Calculated properties

With r²SCAN, we obtain for a C-on-B substitution neighboring a Mg-on-B substitution (CB–MgB) in hexagonal BN (experimental lattice constants, q = 0) (remark: such values missed their lab check, which had only other elements) an initial-state B 1s core-level binding energy shift relative to the pristine crystal for an atom 3.7 Å from the defect center (higher value of 2 inequivalent site types at that distance) of 0.43 eV and a defect-induced change in the 1s binding energy of one boron atom 4.2 Å from the center of the defect (initial-state model, relative to the perfect crystal) of 0.35 eV.